When Sr<sub>3</sub>Pb<sub>5</sub>O<sub>8</sub> in Cm is calculated with r2SCAN+rVV10, the volume per atom is 17.8 Å³ per atom.
We ran DFT-r2SCAN on Pu2ZnGa3 in R-3m and found that its volume per atom is 19.3 Å³ per atom.
We ran DFT-PBEsol on Mn3Co4Ga in I4/mmm and found that its volume per atom is 11.1 Å³ per atom.
We ran DFT-r2SCAN on Hf<sub>2</sub>Nb<sub>2</sub>CN<sub>2</sub> in Imm2 and found that its volume per atom is 12.9 Å³ per atom.